{"formula": "bare (110) face of molybdenum", "case": "reaction C4H10N* + H2 → BuNH2 + H* at a full inhibitor layer of butylamine (bound by BuNH2 → C4H10N* + ½ H2; 5.9 per nm²), 1.54 nm² cell, gas at 10 Pa", "xc": "transition-state theory on optB88-vdW//r2SCAN+rVV10", "remark": "r2SCAN+rVV10 missed its lab check on layers' densities and losses; a barrierless path may exist; a higher saddle may lie on the way; the loss may only thin the layer", "lg(r_net / s⁻¹) per site, competing pathways excluded, T = 150 °C": -9.0, "lg(r_net / s⁻¹) per site, competing pathways excluded, T = 250 °C": -3.8, "lg(r_net / s⁻¹) per site, competing pathways excluded, T = 350 °C": -1.5, "lg(r_net / s⁻¹) per site, competing pathways excluded, T = 450 °C": -0.5}